a-SiO₂ surface with OH coverage of 4.1 nm⁻², etch step (*O)SiCl3 + HCl(g) + H2O(g) → *OH + H2O(g) + SiCl4(g) (HCl breaking the last Si-O back bond, with H2O as the proton's relay; once the site has reacted with 2 HCl), at the Si that starts bonded to O at 1.61, Cl at 2.01, Cl at 2.03 and Cl at 2.04 Å, whose 1.61 Å bond breaks, 1.45 nm² cell; HSE06-D3(BJ)//r2SCAN+rVV10 with a ωB97M-V cluster correction (remark: not checked against measurements; a proton is already shared or passed in the adsorbed state; one patch of a glass that a learned potential made; one site of one small amorphous model; the surface is metastable, as it has a lower form); co-adsorption energy of both molecules before reaction (negative if bound): -0.95 eV
Si(100)-(2×1) passivated with one H per dimer atom (two per dimer), etch step (*Si)2(*SiH)SiH + HF(g) + H2O(g) → (*Si)2(*SiH)SiF + H2(g) + H2O(g) (HF replacing H, with H2O as the proton's relay), 1.18 nm² cell; ωB97M-V//r2SCAN+rVV10 (remark: not checked against measurements); co-adsorption energy of both molecules before reaction (negative if bound): -0.72 eV; reaction energy (from the separated reactants to the separated products): -0.94 eV; reaction energy (from the separated reactants to the adsorbed products, before desorption): -1.37 eV; desorption energy of both gaseous products: 0.43 eV
β-Si₃N₄(0001) surface with 6.0 NH₂ groups and 6.0 NH groups per nm², etch step (*N)2(*NH)SiF + HF(g) + H2O(g) → (*N)2SiF2···*NH2 + H2O(g) (HF adding across the Si-N back bond (to *NH), with H2O as the proton's relay; biaxially strained by +4%), 1.62 nm² cell; RPBE//r2SCAN+rVV10 (remark: not checked against measurements); co-adsorption energy of both molecules before reaction (negative if bound): -0.69 eV; reaction energy (from the separated reactants to the separated products): 0.52 eV; reaction energy (from the separated reactants to the adsorbed products, before desorption): 0.39 eV; desorption energy of the gaseous product: 0.13 eV